DFT results

Sn3PbCl8 (No. 8) by HSE06 hybrid DFT (remark: doubtful: it includes the strain energy of another functional's geometry) -> ΔH_mix relative to PbCl2 (P21/m) and SnCl2 (P21/m) 3.601 meV/atom
GaSb3N3As (No. 156) by HSE06 hybrid DFT (remark: doubtful: this method may have relaxed the cell to another structure than the given one) -> computed bandgap 0.72 eV
BaSrLaTaO6 (No. 8) by r2SCAN meta-GGA (remark: doubtful: the cell and its end members may not have kept one structure) -> ΔH_mix relative to Ba2LaTaO6 (C2/m) and Sr2LaTaO6 (C2/m) 5.672 meV/atom
Ag2CdSiSeTe3 (No. 8) by DFT (PBEsol) -> lowest zone-center optical phonon frequency (negative if imaginary) 27.38 cm-1
CuGaCl4 (No. 82) by MACE-MPA-0 (machine-learned potential) -> E_f -1.05 eV per atom
Sr2CdO3 (No. 71) by TASK -> conduction-band effective mass 0.46 m_0
Hf2GeC (No. 123) by PET-OMAD-S (machine-learned potential) (remark: doubtful: the cell and its end members may not have kept one structure) -> ΔH_mix relative to HfC (Fm-3m) and HfGe (Fm-3m) 464.9 meV/atom
Y2NiGe (No. 38) by DFT (PBEsol) -> lowest zone-center optical phonon frequency (negative if imaginary) 111.7 cm-1